Simulation summary

Crystal  Space group  System  Theory  Result
HfMn3Fe3SiGe5  P2  under biaxial strain of -0.8% in the (100) plane  PBEsol  longest distance from Ge to its first shell of neighbours 3.137 Å; strain normal to the (100) plane 0.476 %
PtNi3SiGe3  Pm  under biaxial strain of -2.4% in the (001) plane  PBEsol  longest distance from Ge to its first shell of neighbours 2.754 Å; strain normal to the (001) plane 2.929 %
ordered MgSn0.5Ge0.5O3  Cm  under biaxial strain of -0.5% in the (100) plane  PBEsol  longest distance from Ge to its first shell of neighbours 1.858 Å; strain normal to the (100) plane 0.525 %
Ge4OS3  Pm  uniaxial [010] strain of -1.6%  rev-vdW-DF2  longest distance from Ge to its first shell of neighbours 2.540 Å; mean transverse strain 0.806 %